DFT results

| Crystal | Symmetry | System | Method | Remark | Result | lab value |
|---|---|---|---|---|---|---|
| Ca4Zn3Sn | R-3m | - | GGA-PBEsol | without LO-TO splitting | top zone-centre optical mode 190 cm-1 | - |
| Nb<sub>2</sub>Mo<sub>2</sub>C<sub>3</sub> | C2/m | substitutional hafnium impurity at the niobium site, 1 out of 8 | HSE | - | density of states N(E) averaged over approximately E<sub>F</sub> ± 0.4 eV 0.301 states/eV per atom | - |
| In<sub>2</sub>Al<sub>3</sub>As<sub>3</sub>Sb<sub>2</sub> | Imm2 | neutral antimony vacancy (next to 4 In), cell size N<sub>atoms</sub> = 50 | r2SCAN+rVV10 | - | calculated largest E<sub>g</sub> near the Fermi energy 0.957 eV; calculated gap between the highest occupied and lowest unoccupied levels 0.000 eV | - |
| HfO2 | C2/m | (100) surface, 10.3 Å film | LDA | - | calculated band-gap energy 4.11 eV | bulk HfO2 (phase not stated): band gap 5.8 eV (approximate value) |
| (110) Sc<sub>5</sub>Pd<sub>4</sub>Al surface | P4/mmm | film thickness 7.0 Å | MACE-MPA-0 (machine-learned potential) | - | specific surface energy 1.13 J/m² | - |
| Nb<sub>2</sub>VW | Fm-3m | - | HSE | doubtful: it includes the strain energy of another functional's geometry | formation enthalpy 0.02 eV per atom | - |
| CoPt<sub>5</sub>Ni<sub>4</sub> | P4/mmm | - | GGA-PBEsol | - | density of states N(E) averaged over approximately E<sub>F</sub> ± 0.4 eV 1.401 states/eV per atom; spin polarization around the Fermi energy -36.89 %; isotropic shear modulus μ (Hill approximation) 109.6 GPa; isotropic Young's modulus in the Voigt–Reuss–Hill (VRH) scheme 287.0 GPa; elastic stiffness constant C<sub>11</sub> 434.9 GPa; elastic stiffness constant C<sub>12</sub> 144.5 GPa | - |
| Zr<sub>4</sub>TiNbN<sub>6</sub> | P3m1 | neutral nitrogen vacancy (site 5 of 6), 48 atoms per supercell, pure elements as reference | r2SCAN+rVV10 | doubtful: it includes the strain energy of another functional's geometry | E<sub>f</sub> 2.62 eV | - |
| (100) YbAu<sub>3</sub> surface | Pmmn | film thickness 9.9 Å | HSE | - | workfunction 3.94 eV | - |
| In<sub>5</sub>AsSb<sub>4</sub> | I-4 | substitutional tin impurity at the antimony site, 1 out of 12 | LDA | doubtful: it includes the strain energy of another functional's geometry | ΔE<sub>sub</sub> 0.64 eV | - |
| BaSrBiSbO6 | R3 | - | r²SCAN | - | calculated largest E<sub>g</sub> near the Fermi energy 2.545 eV; calculated gap between the highest occupied and lowest unoccupied levels 2.545 eV | - |
| Be<sub>3</sub>Zn<sub>3</sub>SeTe<sub>5</sub> | P3m1 | substitutional boron impurity at the beryllium site (site 1 of 3), 1 out of 9 | GGA-PBEsol | doubtful | net spin magnetic moment per cell 0.250 μ_B; maximum spin magnetic moment on a single atom 0.049 μ_B | - |